La4Mg5Co2 [P2/m]
functional: r2SCAN
Drude plasma frequency: 2.94 eV
root-mean-square Fermi velocity: 3.41 ×10⁵ m/s
resistivity–mean free path product (ρλ): 21.0 ×10⁻¹⁶ Ω m²
lowest Drude plasma frequency: 2.56 eV
plasma frequency along the direction where it is highest: 3.41 eV
resistivity scaling figure of merit ρλ for the best axis: 16.5 ×10⁻¹⁶ Ω m²

RbAc2IrO6(O2) [P2/m]
functional: r2SCAN
magnitude of m_s(Ir) with SOC: 0.66 μB

TaSeCl [P21/m]
functional: r2SCAN+rVV10
atomic volume: 22.5 Å^3/atom

Ag3SbS4 [I-42m]
functional: r2SCAN
atomic volume: 24.3 Å^3/atom